Simulation summary

LaPtI [P-3m1], sheet, 1 layer by HISS → IP 5.45 eV
MgZnO2 [P-4m2, #115], (100)-oriented surface, 11.3 Å film by HSE06 → IP 6.55 eV
Hg3Zn2Te5 [C2, #5], (100)-oriented surface, 15.0 Å film by HISS → IP 6.00 eV
LiMgCl2Br [P21/m], (010) surface, 9.4 Å film by r2SCAN+D3(BJ) → IP 7.26 eV
Sn2PtS6 [C2/m, #12], ultrathin sheet, 2 layers by r2SCAN+D3(BJ) → IP 6.59 eV
Rb2In2As2O [C2/m], (010) surface, 6.4 Å film by HSE06 → IP 4.35 eV
Al5As3Sb2 [Imm2], (100) surface, 8.3 Å film by optPBE-vdW → IP 5.33 eV
GaAlSb2 [Pmn21], (100) surface, 8.7 Å film by HSE06 → IP 5.31 eV
MgCd2HgTe4 [P3m1], (11-20) surface, 11.5 Å film by PBEsol → IP 5.32 eV
SrZnO2 [Pnma], (100) surface, 8.7 Å film by HSE03 → IP 5.78 eV
GeSiO4 [P-421m], (001) surface, 5.6 Å film by PBE0@PBE → IP 9.79 eV
BeCdO2 [I-42d, #122], (110)-oriented surface, 9.8 Å film by optB86b-vdW → IP 6.04 eV